Simulation summary

Compound; Symmetry; System; Method; Remark; Surface energy [J m⁻²]
BNiTa (001); #63; 7.6 Å slab; WC; doubtful: it includes the strain energy of another functional's geometry; 3.42
CuPt₄ (10-11); #166; 4.7 Å slab; PBEsol; doubtful: the cells may differ in a second way, such as a distortion that only some of them made, so their differences needn't come from the stated change; 2.09
CoFe2Se4; C2/m; (010) surface, 8.7 Å film; BEEF-vdW; doubtful: it includes the strain energy of another functional's geometry; 0.54
MoFe4; I4/m; (110) surface, 13.5 Å film; MACE-MPA-0 (machine-learned potential); -; 3.00
Ga₆Ni₅ (001); #71; 5.9 Å slab; PBEsol; -; 1.37
AuNb₈ (110); #139; 6.8 Å slab; r²SCAN+SOC; doubtful: it includes the strain energy of another functional's geometry; 2.67
Cd2HgTe3; Imm2; (010) surface, 20.7 Å film; Stillinger-Weber (force field); -; 0.59
K₂RbSb₃Sn (010); #8; 6.5 Å slab; LDA; doubtful: it includes the strain energy of another functional's geometry; 0.41
PdRuZr₂ (110); #123; 4.6 Å slab; PET-OMat-S (machine-learned potential); -; 1.34
ClNdTe (001); #129; 8.0 Å slab; PET-OMat-S (machine-learned potential); -; 0.36
ordered BeHg₀.₅Zn₀.₅Se₂ (010); #8; 9.7 Å slab; HSE06; -; 0.19
AgCu₂Pt (11-20); #166; 4.1 Å slab; r2SCAN; -; 1.67
ordered W₀.₅Mo₀.₅Ge (11-20); #187; 11.1 Å slab; HSE06; doubtful: it includes the strain energy of another functional's geometry; 2.31
CoLaSb₂ (100); #129; 8.7 Å slab; PBEsol; -; 0.91
ordered InAs₀.₄Sb₀.₆ (010); #8; 6.7 Å slab; HSE06; doubtful: it includes the strain energy of another functional's geometry; 0.48
AgCa₂In (110); #225; 10.5 Å slab; HSE06; doubtful: it includes the strain energy of another functional's geometry; 0.59
MoSiTa (100); #62; 10.2 Å slab; PET-MAD-S 1.6 (machine-learned potential); -; 3.30
AgHfZn (11-20); #187; 11.3 Å slab; PBEsol; -; 1.74
Ta₅W₄ (110); #139; 6.8 Å slab; HISS; doubtful: it includes the strain energy of another functional's geometry; 3.31
Ba2PtAl; R3m; (11-20) surface, 4.4 Å film; HSEsol; doubtful: it includes the strain energy of another functional's geometry; 0.46
NO₅Sc₅ (100); #12; 14.0 Å slab; HISS; doubtful: it includes the strain energy of another functional's geometry; 2.47
Ni₂Sc₂Si (010); #15; 7.5 Å slab; AM05; doubtful: it includes the strain energy of another functional's geometry; 2.02
CuGaY₂ (110); #123; 4.9 Å slab; MACE-MPA-0 (machine-learned potential); -; 0.92
Ru₂Ta₃W (101); #123; 6.0 Å slab; PBEsol; -; 3.41